With GGA-PBEsol, we obtain for Hf2TiWO8 (space group Pmmm) (+2.4% uniaxial strain along [100], other dimensions held) a density of states within about 0.4 eV of the Fermi level of 0.398 states/eV per atom, a spin polarisation near the Fermi level of 29.00 %, a largest spin moment on one atom of 0.708 μB, an energy relative to the unstrained cell of 8.549 meV/atom and a uniaxial stress, positive in tension of 9.864 GPa. Calculations on Mn (space group Fmmm) (under an applied pressure of 20 GPa) with GGA-PBE yield a density of states within about 0.4 eV of the Fermi level of 1.718 states/eV per atom and a largest spin moment on one atom of 0.951 μB. Measurements on Mn (α, I-43m) at ambient pressure find an ordered moment of 1.99 μB (for Mn, site II, noncollinear antiferromagnetic state, Freeman-Watson form factor, neutron diffraction). With GGA-PBEsol, we obtain for Fe14CoNi (space group Cmmm) (+1% biaxial strain in the (001) plane) a density of states within about 0.4 eV of the Fermi level of 0.917 states/eV per atom, a spin polarisation near the Fermi level of 1.49 %, a largest spin moment on one atom of 2.434 μB and a mean in-plane stress, positive in tension of 3.529 GPa. Calculations on MoNbO4 (space group C2/m) (-2.4% equibiaxial strain in (010)) with GGA-PBEsol yield a density of states within about 0.4 eV of the Fermi level of 0.263 states/eV per atom, an energy relative to the unstrained cell of 22.88 meV/atom and a mean in-plane stress, positive in tension of -14.06 GPa. Calculations on Td-Te2W (shear strain of +2.25% between the [010] and [100] directions) with PBE+D3(BJ) yield a density of states within about 0.4 eV of the Fermi level of 0.290 states/eV per atom, an energy relative to the unstrained cell of 2.138 meV/atom and a shear stress of 1.225 GPa. With PBE+D3(BJ), we obtain for MoSeTe (space group P2_1/m) a density of states within about 0.4 eV of the Fermi level of 0.352 states/eV per atom. Calculations on Co4MgNiO8 (space group F-43m) with GGA-PBEsol (remark: doubtful) yield a density of states within about 0.4 eV of the Fermi level of 0.458 states/eV per atom and a spin polarisation near the Fermi level of -59.68 %. Calculations on Co6Ge4HfSi2 (space group P-6m2) with DFT-LDA yield a density of states within about 0.4 eV of the Fermi level of 0.647 states/eV per atom. With r2SCAN meta-GGA, we obtain for ordered VNiGe0.25Si0.75 (space group Pm) a density of states within about 0.4 eV of the Fermi level of 0.747 states/eV per atom. Calculations on FeLa4Mn3Si4 (space group Pmm2) (+3% equibiaxial strain in (001)) with LAK yield a density of states within about 0.4 eV of the Fermi level of 0.755 states/eV per atom, a spin polarisation near the Fermi level of -32.33 % and a largest spin moment on one atom of 3.352 μB. Calculations on Re4Se5Te3 (space group P3m1) with DFT-LDA yield a density of states within about 0.4 eV of the Fermi level of 0.792 states/eV per atom and a largest spin moment on one atom of 0.003 μB. Calculations on SnMoSe4 (space group P21/m) with PBE+D3(BJ) yield a density of states within about 0.4 eV of the Fermi level of 0.356 states/eV per atom. Calculations on CoNiO2 (space group P2/m) (-3% biaxial strain in (010), no Poisson relaxation) with GGA-PBE (remark: doubtful: the run may have ended in a false, metastable or unconverged electronic or spin state) yield a density of states within about 0.4 eV of the Fermi level of 0.836 states/eV per atom and an energy relative to the unstrained cell of 25.54 meV/atom. Calculations on GePb9Sn6 (space group R3m) with RPBE yield a density of states within about 0.4 eV of the Fermi level of 0.293 states/eV per atom. Calculations on CrVAs2Cl2 (space group P-6m2) (-1% uniaxial strain along [11-20]) with rev-vdW-DF2 (remark: doubtful) yield a density of states within about 0.4 eV of the Fermi level of 0.620 states/eV per atom, an energy relative to the unstrained cell of -0.220 meV/atom and a uniaxial stress, positive in tension of -0.586 GPa. With r2SCAN meta-GGA, we obtain for CoNiRh4S8 (space group F-43m) (remark: doubtful) a density of states within about 0.4 eV of the Fermi level of 0.461 states/eV per atom, a spin polarisation near the Fermi level of 24.69 % and a largest spin moment on one atom of 1.688 μB. Calculations on ordered Ta0.75Nb0.25Co2 (space group R3m) (-1.5% equibiaxial strain in (0001)) with GGA-PBE yield a density of states within about 0.4 eV of the Fermi level of 1.453 states/eV per atom, a spin polarisation near the Fermi level of -9.33 %, a largest spin moment on one atom of 0.327 μB and a mean in-plane stress, positive in tension of -7.493 GPa. With PBE+SOC, we obtain for C4Si2TaZr5 (space group P-3m1) (at the lattice parameters of TaTi5C4Si2) a density of states within about 0.4 eV of the Fermi level of 0.256 states/eV per atom. With GGA-PBEsol, we obtain for HfW3Mo2N6 (space group P-3m1) (at 8 GPa) a density of states within about 0.4 eV of the Fermi level of 0.382 states/eV per atom. With GGA-PBEsol, we obtain for Ta4WMo3N8 (space group C2/m) (+1.5% biaxial strain in the (010) plane) a density of states within about 0.4 eV of the Fermi level of 0.415 states/eV per atom, an energy relative to the unstrained cell of 9.819 meV/atom and a mean in-plane stress, positive in tension of 10.08 GPa. Calculations on Be12Co (space group I4/mmm) (-1.5% biaxial strain in the (001) plane, other dimensions held) with GGA-PBEsol yield a density of states within about 0.4 eV of the Fermi level of 0.165 states/eV per atom, an energy relative to the unstrained cell of 4.373 meV/atom and a mean in-plane stress, positive in tension of -5.926 GPa. With DFT-LDA, we obtain for α-Fe2O3 (space group R-3c) (ferromagnetic order) a density of states within about 0.4 eV of the Fermi level of 1.265 states/eV per atom, a spin polarisation near the Fermi level of -27.01 % and a largest spin moment on one atom of 2.870 μB. In experiments on Fe2O3 (α, corundum, R-3c), the ordered moment is 5 μB (for Fe, approximate, neutron diffraction). Calculations on CaO3SnZn (space group P4mm) with DFT-LDA yield a density of states within about 0.4 eV of the Fermi level of 0.050 states/eV per atom. With r2SCAN meta-GGA, we obtain for C4LuRu6Y (space group P6/mmm) (+2.25% biaxial strain in (0001), no Poisson relaxation) a density of states within about 0.4 eV of the Fermi level of 0.417 states/eV per atom, an energy relative to the unstrained cell of 23.04 meV/atom and a mean in-plane stress, positive in tension of 12.73 GPa.